Calculated properties

compound, symmetry, system, functional, remark, result
4H-silicon carbide, -, (V_Si–P_Si) defect complex, HSE06, P_Si–v_Si can rearrange into a lower defect; v_Si can rearrange into a lower defect, binding energy (positive if they attract) (P_Si(+1) + v_Si(-1) → P_Si–v_Si(0)) 0.59 eV; binding energy (positive if they attract) (P_Si(+1) + v_Si(-2) → P_Si–v_Si(-1)) 1.26 eV; binding energy (positive if they attract) (P_Si(+1) + v_Si(-3) → P_Si–v_Si(-2)) 1.63 eV
alpha-quartz silica, -, (Na_i–Hf_Si) defect complex, PBE0, the host may rearrange around Hf_Si–Na_i(-1); the host may rearrange around Na_i(-1), binding energy (positive if they attract) (Hf_Si(0) + Na_i(-1) → Hf_Si–Na_i(-1)) 1.13 eV
Ruddlesden–Popper Co3La4O10, "P2_1/c, No. 14", "(010)-oriented surface, terminated by half a layer of O over O, pattern: 2 of 2 that end so", r²SCAN, -, work function 4.50 eV
cubic ordered In0.75Ga0.25P, "P-43m, No. 215", "(210)-oriented surface, terminated by P over InGa, from the bulk band edges", HSE06, -, electron affinity 3.75 eV